DFT results

r2SCAN + T-matrix and Boltzmann transport run on 4H-SiC (P63mc), Ga on C's site, 4H polytype, hexagonal (h) C site, neutral, 1 unpaired electron, 1e20 defects/cm³, averaged over directions (remark: this method missed its lab check; leaves out scattering by the defect's spin or reorientation; rough, as its electronic state depends on the k-points) finished: reduction of the lattice thermal conductivity at 300 K = 70 %, added thermal resistivity at 300 K = 5.4 m K/kW
HSE06 (partly with r2SCAN force constants) + T-matrix and Boltzmann transport run on zinc-blende Ge0.5Si0.5 (F-43m), Rh_Ge, modeled as ordered, uncharged defects at 1E20/cm³, 1 unpaired e⁻ each (remark: the same calculation in r2SCAN missed its lab check; leaves out scattering by the defect's spin or reorientation; rough, as its electronic state depends on the k-points; the real, disordered material conducts heat much less well) finished: reduction of the lattice thermal conductivity at 300 K = 78 %, added thermal resistivity at 300 K = 26 m K/kW
HSE06 (partly with r2SCAN force constants) + T-matrix and Boltzmann transport run on rutile tin dioxide, Mg_Sn, orientation-averaged, 1E20 defects/cm3, defect charge -1 e, 1 unpaired e⁻, free-carrier scattering not included (remark: the same calculation in r2SCAN missed its lab check on dopants that give free carriers; the defect's scattering is probably a little low; leaves out scattering by the defect's spin or reorientation; the change in the bonds probably reaches beyond the atoms calculated) finished: reduction of the lattice thermal conductivity at 300 K = 30 %, added thermal resistivity at 300 K = 9.1 m K/kW
HSE06 (partly with r2SCAN force constants) + T-matrix and Boltzmann transport run on monoclinic gallium(III) oxide, C_i, direction-averaged, q = +4, n_def = 1e20 cm⁻³, carrier-phonon scattering not included (remark: the same calculation in r2SCAN missed its lab check on dopants that give free carriers; the defect's scattering is probably a little low; probably a little high, from the phonon mesh; rough, as a distortion around the defect is nearly unstable) finished: reduction of the lattice thermal conductivity at 300 K = 47 %, added thermal resistivity at 300 K = 54 m K/kW
HSE06 (partly with r2SCAN force constants) + T-matrix and Boltzmann transport run on wurtzite zinc oxide, Mn_Zn, charge state +1, 4 unpaired electrons, free-carrier scattering neglected, defect concentration 1 × 10²⁰ cm⁻³, directionally averaged (remark: the same calculation in r2SCAN missed its lab check on dopants that give free carriers; the defect's scattering is probably a little low; leaves out scattering by the defect's spin or reorientation; from a small supercell, whose images affect the defect strongly) finished: reduction of the lattice thermal conductivity at 300 K = 29 %, added thermal resistivity at 300 K = 7.6 m K/kW